According to PBEsol, Au$_7$In$_3$ intermetallic (C2) has a mean density of states in a window of roughly ±0.2 eV centred on E$_F$ of 0.283 states/eV per atom. At the r2SCAN level, InBPAs (P3m1) ((10$\bar{1}$0) biaxial strain, ε = +0.8%) shows a mean density of states in a window of roughly ±0.2 eV centred on E$_F$ of 0.037 states/eV per atom. At the PBE level, WC (P63/mmc) shows a mean density of states in a window of roughly ±0.2 eV centred on E$_F$ of 0.289 states/eV per atom. According to PBE+D3, Pb$_2$CGe (P3m1) (remark: doubtful) has a mean density of states in a window of roughly ±0.2 eV centred on E$_F$ of 0.348 states/eV per atom and a mean magnitude of the group velocity on the Fermi surface of 4.230 10⁵ m/s.